Calculated properties

| Crystal | Symmetry | System | Theory | Result | lab value |
|---|---|---|---|---|---|
| NaNb2CS2 | P-3m1 | - | DFT-r2SCAN | density 5.05 g/cm3; energy relative to competing phases 19 meV per atom; crystal binding energy relative to isolated atoms 5.73 eV/atom; N(EF) 0.22 per eV per atom | - |
| rocksalt mercury(II) telluride | - | - | r²SCAN+rVV10 | density 9.87 g/cm3; energy relative to competing phases 94 meV per atom; crystal binding energy relative to isolated atoms 1.69 eV/atom; N(EF) 0.60 per eV per atom | HgTe (F-43m): cohesive energy = 295 kJ/mol (heats of formation); HgTe (coloradoite, F-43m): density = 8.0855 g/cm³ (X-ray) |
| SrHg2O2 | C2/m | - | r²SCAN+rVV10 | density 8.85 g/cm3; energy relative to competing phases 22 meV per atom; crystal binding energy relative to isolated atoms 3.30 eV/atom | - |
| KLi2Sb | Pmmn, No. 59 | - | r²SCAN+rVV10 | density 2.68 g/cm3; energy relative to competing phases -17 meV per atom; crystal binding energy relative to isolated atoms 2.43 eV/atom | - |
| Zr2BN | Cmcm, No. 63 | - | r²SCAN+rVV10 | density 6.71 g/cm3; energy relative to competing phases 36 meV per atom; crystal binding energy relative to isolated atoms 7.16 eV/atom; N(EF) 0.30 per eV per atom | - |
| CaSnPBr | R3m, No. 160 | - | r²SCAN+rVV10 | density 3.95 g/cm3; crystal binding energy relative to isolated atoms 3.88 eV/atom | - |
| CuV2S4 | Fd-3m | - | DFT-r2SCAN | density 4.07 g/cm3; energy relative to competing phases 20 meV per atom; crystal binding energy relative to isolated atoms 4.58 eV/atom; N(EF) 0.53 per eV per atom | density = 4.12 g/cm³ (spinel, X-ray density) |
| Nb2CCl2 | P-3m1, No. 164 | - | r²SCAN+rVV10 | density 5.24 g/cm3; energy relative to competing phases -20 meV per atom; crystal binding energy relative to isolated atoms 6.03 eV/atom; N(EF) 0.31 per eV per atom | - |
| ZrAl4C4 | P-3m1, No. 164 | - | DFT-r2SCAN | density 3.86 g/cm3; energy relative to competing phases 17 meV per atom; crystal binding energy relative to isolated atoms 6.01 eV/atom; N(EF) 0.14 per eV per atom | - |
| BaIr2C | P4/mmm, No. 123 | - | DFT-r2SCAN | density 10.63 g/cm3; crystal binding energy relative to isolated atoms 6.11 eV/atom; N(EF) 0.42 per eV per atom | - |
| MgAuGe | Imm2, No. 44 | no spin | DFT-r2SCAN | density 8.82 g/cm3; crystal binding energy relative to isolated atoms 3.29 eV/atom; N(EF) 0.204 per eV per atom | - |
| ScTaO3F2 | P21/c | no spin | DFT-r2SCAN | density 5.67 g/cm3; crystal binding energy relative to isolated atoms 6.79 eV/atom | - |